Computed values

1. InGa3P2Sb2 in Cmm2, on the lattice of InAl3P2Sb2: MACE-MPA-0 (machine-learned potential) bulk modulus 61 GPa
2. rhombohedral Cu8In3Sn in R3m: DFT (PBEsol) bulk modulus 118 GPa
3. Y3Ni2MnAl3 in P-62m: SevenNet-0 (machine-learned potential) bulk modulus 77 GPa
4. tetragonal Fe5Hf4Y in P4/mmm: PET-OMat-S (machine-learned potential) bulk modulus 148 GPa
5. LaPbO2Br in I4mm: DFT (r2SCAN) bulk modulus 34 GPa
6. cubic GaHf4S8 in F-43m, fixed Ti4GaS8 cell: PET-OMat-S (machine-learned potential) bulk modulus 101 GPa
7. tetragonal Mo2NbW5 in P4/mmm: DFT (PBEsol) bulk modulus 296 GPa
8. rhombohedral Cd5Hg2Se7 in R3m: Stillinger-Weber (force field) bulk modulus 53 GPa
9. cubic Ga2Np in Fd-3m: MACE-MPA-0 (machine-learned potential) bulk modulus 92 GPa
10. hexagonal ScZn4Zr in P63mc, fixed ScAgZn4 cell: DFT (r2SCAN) bulk modulus 123 GPa
11. Zr3PtNiCuAl3 in P-6: DFT (r2SCAN) bulk modulus 148 GPa
12. tetragonal Ru4SnZn3 in I4/mmm: hybrid DFT (HSE06) bulk modulus 203 GPa
13. tetragonal magnesium boron nitride in P4/mmm: WC bulk modulus 119 GPa
14. cubic CaFeO6RaSr in F-43m: DFT (PBEsol) bulk modulus 120 GPa
15. orthorhombic MgNSc3 in Cmmm: MACE-MPA-0 (machine-learned potential) bulk modulus 81 GPa
16. rhombohedral Ba2PdSe in R-3m: DFT (LDA) bulk modulus 41 GPa
17. Ni12AlBi3 in P4/mmm: DFT (PBEsol) bulk modulus 172 GPa
18. monoclinic AsCu3S3Se in Cm: MACE-MPA-0 (machine-learned potential) bulk modulus 60 GPa
19. tetragonal As3Be4Rb in P4/mmm: DFT (PBEsol) bulk modulus 49 GPa
20. rhombohedral As2Cs4Mg in R-3m: SevenNet-0 (machine-learned potential) bulk modulus 8 GPa
21. tetragonal CuSb3Zr2 in P-4m2: hybrid DFT (HSE06) bulk modulus 100 GPa
22. orthorhombic ordered Ga0.25Al0.75P0.5Sb0.5 in Amm2: DFT (PBEsol) bulk modulus 67 GPa
23. orthorhombic AlHf2Nb in Cmcm: DFT (r2SCAN) bulk modulus 127 GPa
24. trigonal ordered Cd0.75Hg0.25Se0.25Te0.75 in P3m1: DFT (PBEsol) bulk modulus 43 GPa
25. tetragonal AlNi12Sb3 in P4/mmm: DFT (r2SCAN) bulk modulus 192 GPa
26. trigonal CsHg2Sb2Tl in P-3m1: DFT (r2SCAN) bulk modulus 26 GPa
27. hexagonal LaSeTeTl in P-6m2, fixed YTlSeTe cell: DFT (PBEsol) bulk modulus 53 GPa
28. orthorhombic S7TaY3 in Cmcm: MACE-MPA-0 (machine-learned potential) bulk modulus 77 GPa
29. Fr2HfH6 in P-3m1: DFT (PBEsol) bulk modulus 15 GPa
30. tetragonal carbon dioxide in I-42d: DFT (LDA) bulk modulus 161 GPa [experimental value: bulk modulus = 114 GPa (V (partially collapsed β-cristobalite), EOS fit to data up to 120 GPa, XRD equation of state)]
31. monoclinic Cu2ScSi2Ti in P21/m: PET-OMAD-S (machine-learned potential) bulk modulus 126 GPa
32. Ge2Sn2S3Se in R-3m: PET-OMAD-S (machine-learned potential) bulk modulus 62 GPa